Hf2Co2Sn (Cmmm, no. 65) by r2SCAN meta-GGA => calculated band gap with spin-orbit coupling 0.00 eV
CrFeCo2 (P4/mmm, no. 123) by r2SCAN meta-GGA (remark: metallic, and in good metals electrons carry most of the heat) => bulk over shear modulus 1.62, longitudinal sound speed 6.02 km/s, transverse sound speed 3.50 km/s, mean sound speed 3.89 km/s, Debye temperature 514 K, minimum lattice thermal conductivity 1.4 W/(m K)
La3PSe6 (Cmc21, no. 36) by r2SCAN+rVV10 => nearest neighbours (P–Se) 2.29 Å, nearest neighbours (La–Se) 2.93 Å
Ta2RhAu (Pmmm) by r2SCAN meta-GGA => absorption of a small sphere in water (400 to 700 nm) 15 μm²/μm³, absorption of a small sphere in water (700 to 1350 nm) 4.8 μm²/μm³
LuAuAl (P-62m, no. 189) by r2SCAN meta-GGA => calculated band gap 0.0 eV
PrNbO4 (C2/c) by r2SCAN meta-GGA => electrons per atom (filled shells, Pr 5d) 1.1, band centre from the valence band top (filled shells, Pr 5d) -2.66 eV, electrons per atom (filled shells, Nb 4d) 2.6, band centre from the valence band top (filled shells, Nb 4d) -3.18 eV, electrons per atom (filled shells, O 2p) 4.8, band centre from the valence band top (filled shells, O 2p) -1.92 eV
BaNiIO6 (P312, no. 149) by r2SCAN meta-GGA => nearest neighbours (I–O) 1.89 Å, nearest neighbours (Ni–O) 1.96 Å, nearest neighbours (Ba–O) 2.68 Å
KNd(SO4)2·H2O (P21/c) by r2SCAN shifted to the HSE06 gap (remark: 4f levels left out) => onset of direct absorption at 1 per μm 7.84 eV, calculated onset above band gap 0.31 eV, onset of direct absorption at 10 per μm 8.02 eV, direct absorption at 589 nm 0.00 per μm, efficiency of an ideal solar cell 0.5 μm thick by direct absorption 0.0 %